Simulation summary

Q: What does r²SCAN+D4 give for Ga2Ag2S3Te in C2, #5?
A: The direction-averaged hole mass mh (harmonic mean) is 0.369 m_e.

Q: What does HSEsol give for CoSi2N2S2 in C2/m, #12 (pressure: 2 GPa)?
A: The net magnetization is 0.14 Bohr magnetons per atom.